| Crystal | System | Functional | Remark | ¹¹⁵In quadrupolar coupling constant C_Q [MHz] |
|---|---|---|---|---|
| amorphous InGaZnO4 of low density (5.53 g/cm³) | In atom (bonded to 5 O at 2.05 to 2.59 Å), defect-free, quenched sample 7 | HSE06 on r2SCAN geometries | such values missed their lab check, which had only other elements; a learned potential made the glass | -242 |